MgZnCl4 (P2/m)
functional: DFT-HSE06
calculated direct band gap: 6.05 eV

BaCa2Sn3Te3O18 (P312), temperature: 300
functional: DFT-r2SCAN
c-axis lattice thermal conductivity at room temperature from the Boltzmann transport equation with r2SCAN: 2.60 W/(m K)

BaLaScZrO6 (P21/m)
functional: DFT (LDA)
total (electronic + ionic) dielectric constant: 33.5

Cu11Zn4GeSe16 (R3m), (01-15)-oriented surface
functional: DFT-r2SCAN
surface energy σ: 0.45 J/m^2